DFT results

SrCdF4 (I41/a) by GGA-PBEsol -> formation energy -3.04 eV per atom
CuF3 (P6_322), -1% biaxial strain in the (10-10) plane by GGA-PBEsol (remark: without LO-TO splitting) -> highest zone-center phonon frequency 526 cm⁻¹
In2Ga2As3Sb (R3m) by r²SCAN+D3(BJ) -> calculated band gap 0.00 eV
InAl4P4Sb (R3m) by GGA-PBEsol (remark: doubtful: the gap is so narrow that the bands may be inverted) -> mean electron effective mass 0.34 electron masses
Ti2W (I4/mmm) by r²SCAN -> lowest optical phonon at the zone centre (negative if imaginary) 164.4 cm⁻¹
TiTa3Nb2N6 (R32) by HSE -> density of states within about 0.4 eV of the Fermi level 0.223 states/eV per atom
ordered PbGe0.5Sn0.5 (Pmm2), at 3 GPa by GGA-PBEsol -> calculated band gap 0.00 eV
PbSiS4 (I-4) by TASK -> calculated band gap 1.28 eV
NaMgP (P4/nmm) by r²SCAN -> volume 21.1 Å³ per atom
Hf2Nb2CN3 (Cmmm) by GGA-PBEsol -> bulk modulus 287 GPa
SrW2O6 (C2/m), -0.5% biaxial strain in the (001) plane by BLYP -> volume 14.8 Å³ per atom
ordered Hg0.75Zn0.25Se (R3m), +2% biaxial strain in the (11-20) plane by GGA-PBEsol -> energy relative to the unstrained cell 5.486 meV/atom, mean in-plane stress, positive in tension 1.633 GPa
Cu2In3 (P-3m1) by HSE -> volume 19.7 Å³ per atom
VNi2Ga (P4/mmm) by PET-OMat-S (machine-learned potential) -> formation energy -0.26 eV per atom
Cs2RbKF4 (P2/m) by GGA-PBEsol -> lowest optical phonon at the zone centre (negative if imaginary) 45.66 cm⁻¹, mean electronic relative permittivity 2.285, long-wavelength refractive index (mean over directions) 1.512
Ti2MoGe2Si4 (C222) by GGA-PBEsol -> elastic Debye temperature 647.3 K